{"compound": "orthorhombic YPt2Si", "space_group": "Pnma, no. 62", "method": "G0W0 from r2SCAN", "lifetime of electrons at 2 eV by G0W0 [fs]": 10.1, "inelastic mean free path of electrons at 2 eV by G0W0 [nm]": 2.3, "inelastic mean free path of electrons at 5 eV by G0W0 [nm]": 0.7, "lifetime of holes at 2 eV by G0W0 [fs]": 9.0, "inelastic mean free path of holes at 2 eV by G0W0 [nm]": 1.8}
{"compound": "tetragonal LaMgSi2", "space_group": "I4_1/amd, no. 141", "method": "G0W0 from r2SCAN", "lifetime of electrons at 2 eV by G0W0 [fs]": 16.8, "inelastic mean free path of electrons at 2 eV by G0W0 [nm]": 2.5, "inelastic mean free path of electrons at 5 eV by G0W0 [nm]": 0.6, "lifetime of holes at 2 eV by G0W0 [fs]": 10.4, "inelastic mean free path of holes at 2 eV by G0W0 [nm]": 3.16}
{"compound": "TiTa3N4", "space_group": "Pm-3m", "method": "G0W0 from r2SCAN", "lifetime of electrons at 2 eV by G0W0 [fs]": 3.6, "inelastic mean free path of electrons at 2 eV by G0W0 [nm]": 1.4, "inelastic mean free path of electrons at 5 eV by G0W0 [nm]": 1.0, "lifetime of holes at 2 eV by G0W0 [fs]": 7.6, "inelastic mean free path of holes at 2 eV by G0W0 [nm]": 7.5}
{"compound": "Mg3CuGa3", "space_group": "C2/m", "method": "G0W0 from r2SCAN", "lifetime of electrons at 2 eV by G0W0 [fs]": 11.0, "inelastic mean free path of electrons at 2 eV by G0W0 [nm]": 7.9, "inelastic mean free path of electrons at 5 eV by G0W0 [nm]": 2.2, "lifetime of holes at 2 eV by G0W0 [fs]": 6.9, "inelastic mean free path of holes at 2 eV by G0W0 [nm]": 4.5}